Computed values

compound & space group & case & method & remark & result & experiment \\
\hline
orthorhombic B$_{6}$NP$_{5}$ & No. 25 & +3% biaxial strain in the (001) plane & DFT-HSE06 & - & maximum first-shell bond length around boron 1.997 Å; perpendicular strain ε$_{⊥}$ along the (001) normal -1.344 % & - \\
Ti4W5 & I4/mmm & +1.2% uniaxial strain along [100] & DFT-PBEsol & - & near-Fermi-level density of states (DOS, window half-width ≈ 0.2 eV) 1.250 states/eV per atom; ΔE vs. the undeformed cell 1.294 meV per atom; uniaxial stress σ (positive in tension) 2.262 GPa & - \\
tetragonal AuGaS$_{2}$ & No. 122 & - & PET-OMAD-S (machine-learned potential) & without LO-TO splitting & highest Γ-point phonon frequency 345 cm^-1 & - \\
CoPt2Cu3 & Pmmm & +0.5% biaxial strain in the (001) plane & DFT (LDA) & - & V/N 12.3 Å³/atom & - \\
SrZrPI & R3m & - & MS0 & - & E$_{f}$ -1.11 eV atom⁻¹ & - \\
NaBaTiBiO6 & F-43m & +1% biaxial strain in the (001) plane & SevenNet-0+D3(BJ) (machine-learned potential) & - & V/N 13.8 Å³/atom & - \\
hexagonal MnPtGe & No. 194 & - & DFT-r2SCAN & - & min. optical phonon freq. at Γ (imag. as negative) -78.97 cm^-1 & - \\
tetragonal V$_{2}$CrMo & No. 123 & - & DFT-PBEsol & - & near-Fermi-level density of states (DOS, window half-width ≈ 0.2 eV) 0.820 states/eV per atom; Fermi velocity averaged over the Fermi surface 5.232 10⁵ m/s; G$_{H}$ 73.00 GPa; Hill-averaged Young's modulus 198.7 GPa; elastic constant C$_{11}$ 331.0 GPa; elastic constant C$_{12}$ 228.5 GPa & - \\
orthorhombic RuPdNi$_{2}$B$_{2}$ & No. 42 & -2.4% biaxial strain in the (010) plane & SevenNet-0 (machine-learned potential) & - & ΔE vs. the undeformed cell 9.733 meV per atom; average in-plane stress (tensile positive) -6.369 GPa & - \\
cubic CrTl & No. 227 & - & r²SCAN+rVV10 & - & net magnetization 0.00 Bohr magnetons per atom & - \\
Pd4In3Sn3 & P-1 & - & r²SCAN+D3(BJ) & - & near-Fermi-level density of states (DOS, window half-width ≈ 0.4 eV) 0.346 states/eV per atom & - \\
hexagonal tungsten(VI) oxide (WO$_{3}$) & No. 182 & on the lattice of TeO3 & WC & - & calculated direct gap E$_{g}$,dir 1.710 eV & unstrained WO3 (P21/c): smallest direct gap 3.5 eV (direct optical gap, photoelectrochemical) \\
Co3Pd4Ni & Pmm2 & - & DFT-PBEsol & - & near-Fermi-level density of states (DOS, window half-width ≈ 0.2 eV) 1.176 states/eV per atom; spin polarization near the Fermi level -76.91 %; G$_{H}$ 68.59 GPa; Hill-averaged Young's modulus 185.7 GPa; largest local magnetic moment (spin contribution) 1.992 μ_B; Poisson's ratio from the Hill-averaged bulk and shear moduli 0.354 & - \\
monoclinic Y$_{2}$CBrCl & No. 8 & R3m order & HSE06+D3 & - & calculated band gap E$_{g}$ 1.66 eV & - \\
monoclinic Ga$_{3}$B$_{5}$N$_{6}$Sb$_{2}$ & No. 6 & at 7.5 GPa & PET-MAD-S 1.6 (machine-learned potential) & doubtful: it relaxed to a cell whose proportions differ from the given one's by over 8% & V/N 11.9 Å³/atom & - \\
hexagonal cesium manganese tribromide (CsMnBr$_{3}$) & No. 194 & +1% biaxial strain in the (0001) plane & HISS & not the ground state; doubtful & hole effective mass (harmonic mean over directions) 0.990 m_e & - \\
tetragonal CaCdO$_{2}$ & No. 123 & - & DFT-r2SCAN & - & crystallographic density D$_{x}$ 5.677 g cm⁻³; mean nearest-neighbour distance 2.376 Å; a-axis length 3.370 Å; c 4.753 Å; average distance from the Ca site to its 6 nearest neighbors 2.381 Å & - \\
trigonal MgCdZn$_{4}$Te$_{6}$ & No. 156 & - & DFT (LDA) & - & hole effective mass (harmonic mean over directions) 0.287 m_e & - \\
trigonal In$_{2}$Al$_{4}$As$_{5}$P & No. 156 & - & SOGGA & without LO-TO splitting & highest Γ-point phonon frequency 427 cm^-1 & - \\
PtNi3Ge2Si2 & Pm & - & DFT (LDA) & - & near-Fermi-level density of states (DOS, window half-width ≈ 0.2 eV) 0.314 states/eV per atom & - \\
monoclinic CsHSe & No. 11 & - & PBEsol+D4 & - & static ε$_{r}$ 6.4 & - \\
monoclinic LuAgTeSe & No. 10 & - & DFT-r2SCAN & - & average distance from the Lu site to its 8 nearest neighbors 3.063 Å & - \\
orthorhombic InGa$_{6}$As$_{5}$Sb$_{2}$ & No. 44 & - & DFT-PBEsol & - & E$_{f}$ -0.21 eV atom⁻¹ & - \\
hexagonal LaPt & No. 194 & - & r²SCAN+rVV10 & - & E$_{f}$ -1.18 eV atom⁻¹ & LaPt (Cmcm): formation enthalpy -199 kJ/mol (298 K, high temperature calorimetry) \\
monoclinic ordered In$_{0.6}$Ga$_{0.4}$Sb & No. 5 & - & SevenNet-l3i5 (machine-learned potential) & - & Θ$_{D}$ (elastic) 168.9 K & - \\
Hf2C & P-3m1 & - & PET-MAD-S 1.6 (machine-learned potential) & - & V/N 16.2 Å³/atom & - \\
orthorhombic TaCo$_{6}$Ge$_{5}$ & No. 65 & - & DFT-r2SCAN & - & E$_{f}$ -0.02 eV atom⁻¹ & - \\
Ge4SiC3 & Pmm2 & at 8 GPa & r²SCAN+rVV10 & - & V/N 14.5 Å³/atom & - \\
rhombohedral ordered Mg$_{0.25}$Cd$_{0.5}$Zn$_{0.25}$Te & No. 160 & R3m order with 10% unlike pairs & PET-OMat-S (machine-learned potential) & - & E$_{f}$ -0.56 eV atom⁻¹ & - \\
orthorhombic ordered Ba$_{0.5}$Sr$_{0.5}$ZrO$_{3}$ & No. 51 & Pmma order with 67% unlike pairs & MACE-MPA-0 (machine-learned potential) & - & V/N 14.9 Å³/atom & - \\
rhombohedral RuAgF$_{6}$ & No. 148 & -1.2% uniaxial strain along [0001] & DFT-PBEsol & - & calculated band gap E$_{g}$ 0.53 eV & - \\
rhombohedral Mn$_{2}$Cr$_{3}$GaS$_{8}$ & No. 166 & - & HISS & not the ground state & largest local magnetic moment (spin contribution) 4.499 μ_B & - \\